First-principles data

formula & symmetry & system & method & remark & work function [eV] \\
\hline
Hf2TiSe2Te4 & - & neutral Te vacancy (next to 1 Hf and 2 Ti) in a sheet, 27-atom cell & r2SCAN & - & 4.77 \\
HfTi$_4$N$_4$ & I4/m & (001) slab, 8.4 Å thick film & r2SCAN+SOC & - & 2.77 \\
RhNi$_3$Al$_4$ & P4/mmm & (110) slab, 10.2 Å thick film & HSEsol & - & 4.92 \\
Mg$_3$PtAu$_2$ & P4/mmm & (101) slab, 12.1 Å thick film & LDA & - & 4.05 \\
Y$_3$PSe$_2$ & - & film, in (10-10) orientation,, approx. thickness: 14 Å, orientation: {211} (parent cubic basis) & MS-B86bl & - & 3.21 \\
CdSn$_4$Te$_5$ & I4/mmm & (001) slab, 15.5 Å thick film & BEEF-vdW & doubtful & 4.57 \\
TiNb$_2$Mo$_6$ & P-1 & (001) slab, 15.1 Å thick film & r2SCAN+SOC & - & 4.01 \\
Co$_3$Pt$_4$Ni$_2$ & C2/m & (001) slab, 15.0 Å thick film & HSE06 & - & 4.24 \\